Calculated properties

[HSE06] Mg3Cu2Zn2P4 in P-3m1, neutral P vacancy (7-fold site), 33-atom cell: electronic density of states near the Fermi level (within about 0.4 eV) = 0.122 states/eV per atom